DFT results

| formula | symmetry | case | method | energy relative to the unstrained cell [meV/atom] | mean in-plane stress, positive in tension [GPa] |
|---|---|---|---|---|---|
| rhombohedral PdCo3GeSi3 | R3 | +1% (0001) biaxial strain | PET-MAD-S 1.6 (machine-learned potential) | 1.617 | 2.255 |
| wurtzite CuCl | P63mc | +0.5% biaxial strain in the (0001) plane | SevenNet-l3i5 (machine-learned potential) | 0.195 | 0.320 |